Calculated properties

formula  symmetry  system  theory  remark  result
m-HfO₂  -  complex of a H interstitial defect and a Mg dopant on a Hf site, charge -1, C1 symmetry, local vibrational mode: the 3rd highest of 3, a bend or wag of H across its bond to O  r2SCAN  its lab check passed, but had no case like this; may lie within the host's longitudinal optical band  mode frequency (harmonic) 836 1/cm; harmonic vibrational wavenumber after ¹⁶O → ¹⁸O isotopic substitution of one O atom near the defect 829 1/cm
pristine Si(001)(2×1)  -  band of the Si-H stretch of SiH bonded to C and two Si (one mode per cell) at the reacting site after the step SiH4(g) → SiH3* + H* (at the two atoms of one dimer (bare Si and bare C)), slab model with a cell area of 2.4 nm²  r2SCAN+rVV10  the structure has an imaginary mode, so may not be a minimum; the product may have lower forms  harmonic normal-mode frequency 2169 1/cm; Morse estimate of the anharmonic vibrational wave number 2089 1/cm; harmonic wavenumber after deuteration (H → D) 1560 1/cm
β-Si₃N₄(0001) surface terminated with 6.0 NH₂ and 6.0 NH per nm²  -  band of the scissor of NH2 bonded to two Si (one mode per cell) at the reacting site after the step N-MoCl4* + NH3 → N-MoCl3(NH2)* + HCl (earlier: MoCl5 binds at N-H and loses Cl as HCl; one surface proton had also moved), slab model with a cell area of 1.5 nm²  PBEsol  such values missed their lab check in r2SCAN+rVV10; the product may have lower forms  harmonic normal-mode frequency 1535 1/cm
α-cristobalite SiO₂(101) with a single-silanol density of 4.9 nm⁻²  -  band of the Si-O stretch of OH bonded to Si (mixed with the motion of the slab's own bonds; one mode per cell) at the reacting site after the step O-Hf(C5H5)(NMe2)2* → O-HfH(C5H5)(NMe2)* + MeN=CH2 (earlier: HfCp(NMe2)3 binds at O-H and loses NMe2 as HNMe2), slab model with a cell area of 1.6 nm²  PBEsol  such values missed their lab check in r2SCAN+rVV10; the product may have lower forms  harmonic normal-mode frequency 897 1/cm
chlorinated α-Al2O3(0001), with 5.1 terminal Cl and 5.1 bridging OH per nm²  -  band of the bend of OH bonded to three Al (the lower in wavenumber of 2 such; 7 modes per cell), slab model with a cell area of 1.4 nm²  rev-vdW-DF2  such values missed their lab check in r2SCAN+rVV10; less sure, as it couples to atoms that were held  intensity-weighted average harmonic wavenumber 676 1/cm
otherwise H-covered 3C-SiC(001)-2×1  -  band of the bend of SiH bonded to two C and Si (the lower in wavenumber of 2 such; one mode per cell) at the reacting site after the step C2H2(g) → C2H2* (at the two atoms of one dimer (bare Si and bare Si)), slab model with a cell area of 1.5 nm²  r2SCAN+rVV10  the product may have lower forms; less sure, as it couples to atoms that were held  harmonic normal-mode frequency 665 1/cm; harmonic wavenumber after deuteration (H → D) 505 1/cm
ordered Hf₀.₅Zr₀.₅O₂  No. 7  complex of an O interstitial and a H interstitial defect, polar orthorhombic phase, Hf and Zr in alternate (001) planes, charge +1, at a 3-fold site of O, C1 symmetry, local vibrational mode: the highest of 4, mainly a stretch of O-H  HSE06 at r2SCAN's lattice  -  mode frequency (harmonic) 3704 1/cm